At the r²SCAN-D4//ωB97X-D3(BJ) level, gaseous YOBr (name: bromooxoyttrium) (remark: not checked against measurements) shows an IP_vert of 8.92 eV, an adiabatic IP of 8.76 eV, a vertical electron affinity EA_v of 1.30 eV, an adiabatic electron affinity (EA_a) of 1.41 eV and a vertical detachment energy (VDE) of the anion of 1.44 eV.
At the a collision-limit estimate on ωB97M-V//PBE0-D3(BJ) level, the gas-phase reaction SnH3(NEtMe) → SnH3 + NEtMe (remark: not checked against measurements) shows an upper-limit estimate of log10(k$_{∞}$ / s⁻¹) at T = 200 °C of -8.5, an upper-limit estimate of log10(k$_{∞}$ / s⁻¹) at T = 300 °C of -3.8 and an upper-limit estimate of log10(k$_{∞}$ / s⁻¹) at T = 400 °C of -0.5.
At the scalar-relativistic LDA level, an isolated neutral V–Pd atom pair (lowest electronic state found, relative to the separate atoms) (remark: not checked against measurements) shows an interatomic potential energy U(r) at r = 0.25 Å of 10779.3 eV, an interatomic potential energy U(r) at r = 0.3 Å of 7030.9 eV, an interatomic potential energy U(r) at r = 0.35 Å of 4712.0 eV, an interatomic potential energy U(r) at r = 0.4 Å of 3289.1 eV, an interatomic potential energy U(r) at r = 0.45 Å of 2361.7 eV and an interatomic potential energy U(r) at r = 0.5 Å of 1739.5 eV.
According to r²SCAN, an O vacancy with added 2 H near the interface of amorphous Al2O3 on amorphous SiO2 (1.2 Å into the amorphous Al2O3 from interface 1) (remark: one site in one model; a nearby site is lower; a lower state of another sort isn't counted; includes a wider rearrangement of the stack; a lower structure may be missing; the passivant doesn't stay bonded at the defect; an unsure charge correction; not checked against measurements) has an E$_{b}$ (positive = bound) vs. 2 isolated interstitial H atoms 2.1 Å into a-Al$_{2}$O$_{3}$, E$_{F}$ at the VBM of a-Al$_{2}$O$_{3}$ of 0.51 eV.
According to r²SCAN+rVV10 on r²SCAN geometries, an extra Cu atom in amorphous Si2N2O (charge +1, Fermi level at mid-gap, mean over cells' lowest sites) (remark: not checked against measurements; a learned potential made the glass; the guest binds to a flaw of the glass in some cells) has a solution energy with respect to elemental bulk Cu of 1.53 eV and a solution energy with a gas-phase Cu atom as reference of -2.61 eV.
At the r²SCAN level, interstitial H in Ta2C (space group P-3m1) (most stable site, H next to 4 Ta) shows a nearest H–Ta separation of 1.85 angstrom and a shortest distance from H to any Ta site of the undistorted host lattice of 1.78 angstrom.
According to B2GP-PLYP-D3(BJ)//ωB97X-D3(BJ), the gas-phase ion-pair formation e⁻ + TeEtF → TeF⁻ + C2H5⁺ + e⁻ (remark: not checked against measurements) has a thermodynamic threshold (T = 0 K) of 8.21 eV.
At the PBE0-D3(BJ)/SMD//B3LYP-D4 with no outer waters level, the aqueous-phase ligand exchange [Ni(H$_{2}$O)$_{6}$]²⁺ + SO$_{4}$²⁻ → [Ni(SO$_{4}$)(H$_{2}$O)$_{5}$] + H$_{2}$O (ligand, in any protonation state: sulfate) (remark: the same calculation in ωB97M-V/SMD missed its lab check; the method's mean absolute error on like measurements is 8.8 log units) shows a log10 of the association constant at 25 °C of 11.7.
According to r²SCAN+rVV10, a free-standing (111) slab of monoclinic (P21/c) HfO$_{2}$ with 8 cation layers (with 4 × (O replaced by 2 F) on each face per 49 Å² cell) (remark: not checked against measurements) has a mean bond length of F bound to 3 cations (inside the film) of 2.26 Å and a mean Bader charge of F bound to 3 cations (inside the film) of -0.79 e.
At the RPBE//r²SCAN+rVV10 level, the etch reaction Ni(s) + 2 PF3(g) → Ni(PF3)2(g) of elemental Ni in bulk form (space group Fm-3m) (remark: only r2SCAN+rVV10 has a lab check's verdict) shows an overall energy of reaction per atom etched of 0.86 eV.
At the r²SCAN+rVV10 level, one N2 molecule in a-SiCN:H with 21 at.% H (modeled as Si$_{46}$N$_{32}$C$_{26}$H$_{28}$) (at one cell's lowest site, centred 2.36 Å from the nearest atom of the undisturbed glass, closest contact N to H 2.20 Å, at rest) (remark: the glass is a bond-switching model; for the intact gas, which may also react with the glass) shows a molecular Bader charge of -0.03 e, a molecular bond distance d$_{mol}$ of 1.112 angstrom, a max. atomic displ. (host atoms) of 0.07 angstrom and a deformation energy of the glass of 0.01 eV.
According to r²SCAN+rVV10//rev-vdW-DF2, surface-bound CN on PtSi (011) in the b < a < c axis setting, Si-terminated (remark: the same calculation in rev-vdW-DF2 missed its lab check) has a ΔE$_{f}$ (vs. CH$_{4}$(g), NH$_{3}$(g), H$_{2}$(g)) of 2.50 eV.
At the CCSD(T) with measured sublimation enthalpies level, the reaction MoOCl4(g) + 2 SiH(CH3)3(g) → Mo(s) + 2 SiCl2(g) + CO(g) + 5/2 H2(g) + 5 CH3(g) shows a ΔH_298K for the reaction of 11.60 eV.
At the LAK + Boltzmann transport with a constant mean free path level, Heusler AlZrCu$_{2}$ (space group Fm$\bar{3}$m, #225) (r2SCAN structure) (remark: not checked against measurements) shows a transverse ordinary magnetoresistance Δρ/ρ$_{0}$ (three-axis mean, B × mean free path = 100 T·nm) of 0.18 %, a transverse ordinary magnetoresistance Δρ/ρ$_{0}$ (three-axis mean, B × mean free path = 1000 T·nm) of 11 %, a longitudinal orbital magnetoresistance Δρ/ρ at Bℓ = 100 T nm, averaged over three axes of 0.26 % and a longitudinal orbital magnetoresistance Δρ/ρ at Bℓ = 1000 T nm, averaged over three axes of 14 %.
At the r²SCAN on HSE06 geometries level, Fe$_{\mathrm{Ti}}$ in rutile (titanium dioxide) (charge +1, spin 3/2, about C2v symmetry, nucleus: O with 3 Ti at 1.93 to 1.98 Å, 3.49 Å from the atom with the most spin, mean of 2 alike) (remark: this charge is never the stable one; the ground state is unsure; in a test radical the isotropic part was over 25% off the all-electron value) shows an isotropic ¹⁷O hyperfine constant A$_{iso}$ of -0.76 MHz and an anisotropic part b of the ¹⁷O hyperfine interaction (A∥ = a$_{iso}$ + 2b) of -0.43 MHz.
At the ωB97M-V//ωB97X-D3(BJ) level, gaseous RuCpEt (name: (cyclopentadienyl)(ethyl)ruthenium) (remark: not checked against measurements) shows an IP_vert of 6.81 eV, an adiabatic IP of 6.51 eV, a vertical electron affinity EA_v of 0.07 eV, an adiabatic electron affinity (EA_a) of 0.42 eV and a vertical detachment energy (VDE) of the anion of 0.55 eV.
According to DD-PBE0 on HSE06 geometries, Al on In's site in bixbyite In2O3 (space group Ia-3) (charge +1, spin 1/2, on the In site with 6 O at a mean 2.19 Å, about C2 symmetry, nucleus: In with 6 O at 2.12 to 2.34 Å, 2.34 Å from the atom with the most spin, mean of 2 alike) (remark: the isotropic part lacks core polarization) has a ¹¹⁵In isotropic hyperfine constant of -34.9 MHz and a ¹¹⁵In anisotropic HF coupling A$_{aniso}$ (A∥ = A$_{iso}$ + 2A_aniso) of -1.45 MHz.
At the PBE0-D3(BJ)//ωB97X-D3(BJ) level, the gas-phase dissociative electron attachment e⁻ + ReBr3 → ReBr2⁻ + Br (remark: not checked against measurements) shows a thermodynamic threshold (T = 0 K) of 0.69 eV.
At the collision-limit rate theory on CCSD(T)//ωB97X-D3(BJ) level, the gas-phase ligand exchange TaBr5 + AlI3 → TaBr4I + AlBrI2 (remark: not checked against measurements; no saddle was found, and the real rate may be far lower) shows a base-10 logarithm of an upper limit to the limiting high-pressure rate constant k$_{∞}$ in cm³ molecule⁻¹ s⁻¹ at 100 °C of -9.9, a base-10 logarithm of an upper limit to the limiting high-pressure rate constant k$_{∞}$ in cm³ molecule⁻¹ s⁻¹ at 200 °C of -9.8, a base-10 logarithm of an upper limit to the limiting high-pressure rate constant k$_{∞}$ in cm³ molecule⁻¹ s⁻¹ at 300 °C of -9.8 and a base-10 logarithm of an upper limit to the limiting high-pressure rate constant k$_{∞}$ in cm³ molecule⁻¹ s⁻¹ at 400 °C of -9.8.
At the r²SCAN on r²SCAN+rVV10 geometries level, a surface Si atom (bonded to 3 Co and 2 Si, and to Cl and Hf of the adsorbate; level with the adsorbate-free surface's top heavy atom; one of 2 alike) beside intact adsorbed HfCl4 on clean Si-Co-Si trilayer-terminated CoSi$_{2}$(111) (coverage 0.91 per nm²) (remark: at best metastable, as a reacted form is lower) shows a ground-state QTAIM charge of Si of 0.73 e and a Si Bader charge (core-hole state, incl. hole charge) of -0.19 e.
According to GGA-PBEsol, indium-doped wurtzite Zn$_{0.67}$Mg$_{0.33}$O (8.33% of the cation sites) with 4.17% compensating cation vacancies (stress-free, one quasi-random Zn26Mg16In4O48 cell) (remark: not checked against measurements) has a longitudinal wave velocity along the c axis at constant electric displacement of 5.66 km s⁻¹.
At the a collision-limit estimate on PBE0-D3(BJ) level, the gas-phase reaction SnMe3Cl → SnMe3 + Cl (remark: not checked against measurements) shows an upper-limit estimate of log10(k$_{∞}$ / s⁻¹) at T = 200 °C of -28.6, an upper-limit estimate of log10(k$_{∞}$ / s⁻¹) at T = 300 °C of -20.7 and an upper-limit estimate of log10(k$_{∞}$ / s⁻¹) at T = 400 °C of -15.1.
According to transition-state theory with Eckart tunneling on PBE0-D3(BJ)//ωB97X-D3(BJ), the gas-phase reaction NbCl$_{5}$ + CH$_{3}$OH → Nb(CH$_{3}$O)Cl$_{4}$ + HCl (remark: the same calculation in ωB97M-V missed its lab check on rates) has a base-10 logarithm of the limiting high-pressure rate constant k$_{∞}$ in cm³ molecule⁻¹ s⁻¹ at 100 °C of -13.6, a base-10 logarithm of the limiting high-pressure rate constant k$_{∞}$ in cm³ molecule⁻¹ s⁻¹ at 200 °C of -13.6, a base-10 logarithm of the limiting high-pressure rate constant k$_{∞}$ in cm³ molecule⁻¹ s⁻¹ at 300 °C of -13.6 and a base-10 logarithm of the limiting high-pressure rate constant k$_{∞}$ in cm³ molecule⁻¹ s⁻¹ at 400 °C of -13.6.
At the ωB97M-V//ωB97X-D3(BJ) level, gaseous AlCl(NEtMe) (name: chloro(ethylmethylamido)aluminium) shows a contribution of aluminum 3s atomic orbitals to the molecular orbital holding the excess electron in the relaxed anion of 49 %, a contribution of aluminum 3p atomic orbitals to the molecular orbital holding the excess electron in the relaxed anion of 28 %, a contribution of chlorine 3p atomic orbitals to the molecular orbital holding the excess electron in the relaxed anion of 9 %, a weight of the relaxed anion's excess-electron orbital outside the span of the occupied free-atom shells of 5 % and a √⟨r²⟩ of the excess-electron orbital at the anion's equilibrium structure of 2.0 angstrom.